The reaction O-H* + Mo(PhEt)2 → O-Mo(PhEt)(PhEt·H)* (Mo(PhEt)2 = bis(ethylbenzene)molybdenum) at a full inhibitor layer of ethanol (bound by EtOH + OH* → C2H5O* + H2O; 5.4 per nm²), less one molecule per cell, on amorphous Al$_2$O$_3$ film surface with an areal OH density of 7.2/nm² (lateral cell area: 1.11 nm²) was studied in rev-vdW-DF2//r2SCAN+rVV10 (remark: not checked against measurements; a spectator ligand has slipped on or left its metal; an unconfirmed saddle; one patch of a glass that a learned potential made; the slab has a lower form), where its transition-state energy relative to the separated reactants equals 1.83 eV and its E$_{TS}$(inhibited) − E$_{TS}$(uninhibited), each at its best site equals 1.37 eV. Within RPBE//r2SCAN+rVV10, the reaction Hf(MeCp)2Me2 → Hf(MeCp)2Me* + Me* (Hf(MeCp)2Me2 = dimethylbis(methylcyclopentadienyl)hafnium) on clean (111) facet of Pt (lateral cell area: 1.07 nm²) (remark: r2SCAN+rVV10 missed its lab check on barriers; its electronic state is in doubt) is found to have a transition-state energy relative to the separated reactants of 1.50 eV. Within optB88-vdW//r2SCAN+rVV10, the reaction Mo(CO)6 → Mo(CO)5* + CO* at a full inhibitor layer of N,N-dimethylaniline (bound by PhNMe2 → C8H10N* + ½ H2; 2.0 per nm²), less one molecule per cell, on bare W(110) (1.48 nm² cell) (remark: not checked against measurements; from a constrained structure, not a true saddle; other bonds change too) is found to have a transition-state energy relative to the separated reactants of -4.54 eV and an E$_{TS}$(inhibited) − E$_{TS}$(uninhibited), each at its best site of -0.04 eV. Within r2SCAN on r2SCAN+rVV10 geometries, the reaction Si-Si + NH3 → Si-NH2 + H-Si of one molecule with one Si-Si bond in SiOₓ glass (x = 1.5, simulated as Si$_{44}$O$_{66}$) (at one 2.36 Å bond picked for a low product, with the attacked Si bonded to 2 O and 2 Si, and the leaving Si to 2 O and 2 Si at angles of 97°, 115° and 117° to the bond) (remark: barely checked against measurements; the glass is a bond-switching model; other bonds change too; probably about 0.2 eV too low, to judge by coupled cluster on molecules) is found to have a ΔE‡ (relative to the separated gas molecule and glass) of 3.12 eV and a reaction barrier measured from the molecule's most stable state beside the bond of 3.57 eV. The reaction O-H* + TaCl5 → O-TaCl4* + HCl at a full inhibitor layer of (dimethylamino)trimethylsilane (bound by SiMe3(NMe2) + H* → SiC3H9* + C2H7N; 0.7 per nm²) on methylated amorphous SiO2 (a model of SiOCH), with 2.8 Si-CH3 and 1.4 OH per nm² (1.45 nm² cell) was studied in ωB97M-V//r2SCAN+rVV10 (remark: not checked against measurements; one patch of a glass that a learned potential made; the slab may have a lower form), where its transition-state energy relative to the separated reactants equals 1.45 eV, its activation energy E$_a$ referenced to the adsorbed state equals 2.05 eV, its E$_{TS}$(inhibited) − E$_{TS}$(uninhibited), each at its best site equals 1.76 eV, its final-state energy with products adsorbed, relative to reactants at infinite separation equals -0.30 eV and its net reaction energy with reactants and products at infinite separation equals -0.04 eV. Within rev-vdW-DF2//r2SCAN+rVV10, the reaction AlMe2(OiPr) → C5H12AlO* + H* (by C-H scission; AlMe2(OiPr) = isopropoxodimethylaluminium) at a full inhibitor layer of acetic acid (bound by AcOH → C2H3O2* + ½ H2; 6.7 per nm²), less one molecule per cell, on clean (111) facet of Cu (lateral cell area: 1.48 nm²) (remark: not checked against measurements; the inhibitors move aside, over an unknown barrier) is found to have a transition-state energy relative to the separated reactants of 0.63 eV, an activation energy E$_a$ referenced to the adsorbed state of 1.60 eV, an E$_{TS}$(inhibited) − E$_{TS}$(uninhibited), each at its best site of 0.98 eV and a final-state energy with products adsorbed, relative to reactants at infinite separation of -0.55 eV. Within PBE0-D3(BJ) on r2SCAN+rVV10 geometries, the reaction As-As + H2O → As-OH + H-As of one molecule with one As-As bond in As$_2$Se$_3$ in the amorphous state (at one 2.52 Å bond picked for a low transition state, with the attacked As bonded to 2 Se and 1 As, and the leaving As to 2 Se and 1 As at angles of 86° and 96° to the bond) (remark: barely checked against measurements; a learned potential made the glass; other bonds change too; probably about 0.2 eV too low, to judge by coupled cluster on molecules; the highest of 2 saddles; includes a lasting rearrangement of the glass) is found to have a ΔE‡ (relative to the separated gas molecule and glass) of 1.35 eV. Within optB88-vdW//r2SCAN+rVV10, the reaction Ru(EtCp)2 → C14H17Ru* + H* (by C-H scission; Ru(EtCp)2 = bis(ethylcyclopentadienyl)ruthenium) at a full inhibitor layer of butylphosphonic acid (bound by BuPO3H2 → PC4H10O3* + ½ H2; 5.9 per nm²), less one molecule per cell, on bare Mo(110) (1.54 nm² cell) (remark: not checked against measurements; a structure isn't fully relaxed; from a constrained structure, not a true saddle; the reference layer relaxed to a lower form) is found to have a transition-state energy relative to the separated reactants of 3.70 eV, an activation energy E$_a$ referenced to the adsorbed state of 4.56 eV and an E$_{TS}$(inhibited) − E$_{TS}$(uninhibited), each at its best site of 6.19 eV. The reaction [C8H10N]* + Ru(EtCp)2 → EtCp* + [C8H10N]Ru(EtCp)* (Ru(EtCp)2 = bis(ethylcyclopentadienyl)ruthenium) at a full inhibitor layer of N,N-dimethylaniline (bound by PhNMe2 → C8H10N* + ½ H2; 2.2 per nm²) on TiN (100), bare (lateral cell area: 1.78 nm²) was studied in rev-vdW-DF2//r2SCAN+rVV10 (remark: not checked against measurements; from a constrained structure, not a true saddle), where its transition-state energy relative to the separated reactants equals 6.33 eV. The reaction Si-O + H2O → Si-OH + H-O of one molecule with one Si-O bond in organosilica glass (SiCOH) with Si:CH3 = 3:2 (model composition Si$_{27}$C$_{18}$O$_{45}$H$_{54}$) (attack at Si bearing 3 O and 1 C, leaving O attached to 2 Si with a bond angle of 140°, at one 1.64 Å bond selected for a low-energy product) was studied in PBE0-D3(BJ) on r2SCAN+rVV10 geometries (remark: barely checked against measurements; the glass is a bond-switching model; probably about 0.2 eV too low, to judge by coupled cluster on molecules), where its ΔE‡ (relative to the separated gas molecule and glass) equals 1.38 eV and its reaction barrier measured from the molecule's most stable state beside the bond equals 1.72 eV. Within r2SCAN+rVV10, the reaction N-H* + HfCl4 → N-HfCl3* + HCl at a full inhibitor layer of trichloro(propyl)silane (bound by Si(nPr)Cl3 + H* → SiC3H7Cl2* + HCl; 2.6 per nm²) on a-Si$_3$N$_4$ slab terminated by NH$_2$ (4.3 nm⁻²) and NH (4.3 nm⁻²) (lateral cell area: 1.16 nm²) (remark: not checked against measurements; an unconfirmed saddle; its edge-sharing tetrahedra may be unusually reactive; one patch of a glass that a learned potential made; the slab has a lower form) is found to have a transition-state energy relative to the separated reactants of 1.39 eV, an activation energy E$_a$ referenced to the adsorbed state of 2.05 eV and an E$_{TS}$(inhibited) − E$_{TS}$(uninhibited), each at its best site of 2.68 eV. Within r2SCAN+rVV10, the reaction [C4H9S]* + Ru(cymene)(chd) → [C4H9S]Ru(cymene)* + chd (Ru(cymene)(chd) = (1,3-cyclohexadiene)(p-cymene)ruthenium) at a full inhibitor layer of butanethiol (bound by BuSH → C4H9S* + ½ H2; 5.7 per nm²) on clean (0001) facet of Ru (lateral cell area: 1.57 nm²) (remark: not checked against measurements; from a constrained structure, not a true saddle) is found to have a transition-state energy relative to the separated reactants of 7.39 eV and an activation energy E$_a$ referenced to the adsorbed state of 8.06 eV. The reaction O-[C3H9Si]* + Ru(EtCp)2 → O-Ru(EtCp)* + [C3H9Si]EtCp (Ru(EtCp)2 = bis(ethylcyclopentadienyl)ruthenium) at a full inhibitor layer of (dimethylamino)trimethylsilane (bound by SiMe3(NMe2) + H* → SiC3H9* + C2H7N; 2.5 per nm²), less one molecule per cell, on amorphous HfO$_2$ film surface with an areal OH density of 6.7/nm² (lateral cell area: 1.19 nm²) was studied in ωB97M-V//r2SCAN+rVV10 (remark: not checked against measurements; a higher saddle may lie on the way; an unconfirmed saddle; one patch of a glass that a learned potential made), where its transition-state energy relative to the separated reactants equals 3.64 eV and its activation energy E$_a$ referenced to the adsorbed state equals 4.86 eV. The reaction Si-H* + Hf(NMe2)4 → Si-Hf(NMe2)3* + HNMe2 (Hf(NMe2)4 = tetrakis(dimethylamido)hafnium) at a full inhibitor layer of butylphosphonic acid (bound by BuPO3H2 + H* → PC4H10O3* + H2; 5.1 per nm²) on Si(100)-(2×1), with one H on each dimer atom (1.18 nm² cell) was studied in rev-vdW-DF2//r2SCAN+rVV10 (remark: not checked against measurements; a surface atom is drawn up, over an unknown barrier; from a constrained structure, not a true saddle; its electronic state is in doubt; other bonds change too), where its transition-state energy relative to the separated reactants equals 5.53 eV and its activation energy E$_a$ referenced to the adsorbed state equals 6.14 eV. The reaction Si-C + CH3OH → Si-OCH3 + H-C of one molecule with one Si-C bond in Si$_{36}$N$_{22}$C$_{28}$H$_{54}$ model of a-SiCN:H at 39 at% H (scission of a representative 1.87 Å bond, with 1 N and 3 C around the attacked silicon and 2 H and 2 Si around the leaving carbon, whose other bonds lie 105°, 113° and 117° from it) was studied in r2SCAN+rVV10 (remark: barely checked against measurements; the glass is a bond-switching model; probably about 0.2 eV too low, to judge by coupled cluster on molecules), where its ΔE‡ (relative to the separated gas molecule and glass) equals 2.35 eV and its reaction barrier measured from the molecule's most stable state beside the bond equals 2.88 eV. Within r2SCAN+rVV10, the reaction MoO2Cl2 → MoO2Cl* + Cl* at a full inhibitor layer of (dimethylamino)trimethylsilane (bound by SiMe3(NMe2) → SiC5H14N* + ½ H2; 2.0 per nm²) on bare Co(0001) (1.47 nm² cell) (remark: not checked against measurements; from a constrained structure, not a true saddle) is found to have a transition-state energy relative to the separated reactants of -2.77 eV and an activation energy E$_a$ referenced to the adsorbed state of 0.01 eV. The reaction Si-CH3 + H2 → Si-H + CH4 of one molecule with one Si-CH3 bond in OSG (SiCOH) with one methyl group per Si atom (modeled as Si$_{22}$C$_{22}$O$_{33}$H$_{66}$) (typical-bond average, N = 3) was studied in r2SCAN+rVV10 (remark: barely checked against measurements; the glass is a bond-switching model; probably about 0.2 eV too low, to judge by coupled cluster on molecules), where its ΔE‡ (relative to the separated gas molecule and glass) equals 3.01 eV and its reaction barrier measured from the molecule's most stable state beside the bond equals 3.05 eV. The reaction HfCp(NMe2)3 → Hf(C5H5)(NMe2)2* + NMe2* (HfCp(NMe2)3 = (cyclopentadienyl)tris(dimethylamido)hafnium) on native oxide of molybdenum, modeled as amorphous MoO$_3$ with 4.1 OH per nm² (lateral cell area: 1.46 nm²) was studied in rev-vdW-DF2//r2SCAN+rVV10 (remark: r2SCAN+rVV10 missed its lab check on barriers; a lower path may exist; one patch of a glass that a learned potential made; the path was followed in a higher electronic state), where its transition-state energy relative to the separated reactants equals -0.55 eV. The reaction Si-F + H2 → Si-H + HF of one molecule with one Si-F bond in Si$_{36}$F$_8$O$_{68}$ model of FSG (SiOF) containing 7 atom % F (one representative bond, length 1.59 Å, reacting Si center with 1 F and 3 O neighbors, departing F with 1 Si) was studied in r2SCAN+rVV10 (remark: barely checked against measurements; the glass is a bond-switching model; probably about 0.2 eV too low, to judge by coupled cluster on molecules), where its ΔE‡ (relative to the separated gas molecule and glass) equals 2.56 eV and its reaction barrier measured from the molecule's most stable state beside the bond equals 2.66 eV. The reaction Si-Si + H2O → Si-OH + H-Si of one molecule with one Si-Si bond in hydrogenated a-SiC containing 42 atom % H (Si$_{40}$C$_{44}$H$_{60}$ supercell) (scission of a representative 2.41 Å Si–Si bond, attacked end attached to 3 C and 1 Si, leaving end to 3 C and 1 Si at 100°, 104° and 118° relative to the scissile bond) was studied in PBE0-D3(BJ) on r2SCAN+rVV10 geometries (remark: barely checked against measurements; the glass is a bond-switching model; probably about 0.2 eV too low, to judge by coupled cluster on molecules; the highest of 2 saddles), where its ΔE‡ (relative to the separated gas molecule and glass) equals 2.79 eV and its reaction barrier measured from the molecule's most stable state beside the bond equals 2.82 eV. Within rev-vdW-DF2 on r2SCAN+rVV10 geometries, the reaction P=O + HF → P(F)-OH of one molecule with one P=O bond in Si$_{28}$B$_6$P$_4$O$_{75}$ model of BPSG with three B and two P for every 14 Si (for one 1.45 Å bond taken as typical, with the attacked P fourfold coordinated by O at 1.45, 1.54, 1.57 and 1.60 Å and the doubly bonded O 1-fold coordinated by P) (remark: barely checked against measurements; the glass is a bond-switching model; other bonds change too; probably about 0.2 eV too low, to judge by coupled cluster on molecules; the highest of 2 saddles) is found to have a ΔE‡ (relative to the separated gas molecule and glass) of 0.42 eV and a reaction barrier measured from the molecule's most stable state beside the bond of 0.53 eV. The reaction Hf(NMe2)4 → C8H23HfN4* + H* (by C-H scission; Hf(NMe2)4 = tetrakis(dimethylamido)hafnium) at a full inhibitor layer of 3-hexyne (bound by hexyne → C6H9* + H*; 2.6 per nm²) on bare C54-TiSi2(001) (1.57 nm² cell) was studied in rev-vdW-DF2//r2SCAN+rVV10 (remark: not checked against measurements; the slab has a lower form), where its transition-state energy relative to the separated reactants equals 1.08 eV, its activation energy E$_a$ referenced to the adsorbed state equals 1.62 eV and its E$_{TS}$(inhibited) − E$_{TS}$(uninhibited), each at its best site equals 3.33 eV. Within rev-vdW-DF2 on r2SCAN+rVV10 geometries, the reaction Ta-N + H2O → Ta-OH + H-N of one molecule with one Ta-N bond in Ta$_3$N$_5$ in the amorphous state (breaking one 2.06 Å bond, chosen for its low saddle-point energy, between an attacked Ta with 6 N ligands and a leaving N linking 3 Ta at 103° and 119° to the bond) (remark: barely checked against measurements; a learned potential made the glass; other bonds change too; probably about 0.2 eV too low, to judge by coupled cluster on molecules; the search is unsure in glasses with a metal; the attacked bond doesn't fully break) is found to have a ΔE‡ (relative to the separated gas molecule and glass) of -0.16 eV. Within optB88-vdW//r2SCAN+rVV10, the reaction O-H* + HfCl4 → O-HfCl3* + HCl at a full inhibitor layer of trimethoxy(propyl)silane (bound by Si(nPr)(OMe)3 + H* → SiC5H13O2* + CH4O; 1.6 per nm²) on amorphous Ta$_2$O$_5$ film surface with an areal OH density of 4.7/nm² (lateral cell area: 1.27 nm²) (remark: not checked against measurements; one patch of a glass that a learned potential made; the slab has a lower form) is found to have a transition-state energy relative to the separated reactants of -0.79 eV, an activation energy E$_a$ referenced to the adsorbed state of 0.70 eV, an E$_{TS}$(inhibited) − E$_{TS}$(uninhibited), each at its best site of 0.54 eV, a final-state energy with products adsorbed, relative to reactants at infinite separation of -1.20 eV and a net reaction energy with reactants and products at infinite separation of -0.82 eV. The reaction NH3(g) → NH2* + H* (dissociative adsorption; NH2 goes to the Ga atom and H to the N atom) at two bonded surface atoms (bare Ga and bare N) on clean GaN(10$\bar{1}$0) with one Sc atom substituted at the nearest same-type surface site not bonded to the reaction site (1.32 nm² slab cell) was studied in RPBE//r2SCAN+rVV10 (remark: r2SCAN+rVV10 missed its lab check on barriers), where its transition-state energy relative to the separated reactants equals -0.11 eV and its reverse activation barrier E$_a$(rev) equals 2.04 eV.